Q: What does ωB97M-V//r²SCAN+rVV10 give for the reaction Al* + 3 F* + 3 SiH4(g) → Al vacancy + AlH3(g) + 3 SiH3F(g) at a top Al atom (originally bonded to 5 F) on amorphous AlF3 (1.39 nm² cell) (remark: r2SCAN+rVV10 missed its lab check on which materials etch; one site of one small amorphous model)?
A: The total reaction energy per atom removed is 5.94 eV.

Q: What does harmonic transition-state theory on r²SCAN+rVV10//rev-vdW-DF2 give for the reaction CH3NH* → CH2NH* + H* on Mo(110) (remark: the same calculation in rev-vdW-DF2 missed its lab check on barriers)?
A: The log10 of the rate constant of the forward reaction in s⁻¹ at 200 °C is 7.3, the log10 of the rate constant of the forward reaction in s⁻¹ at 300 °C is 8.3, the log10 of the rate constant of the forward reaction in s⁻¹ at 400 °C is 8.9 and the log10 of the backward rate constant in site⁻¹ s⁻¹ at 300 °C and unit coverages is 1.1.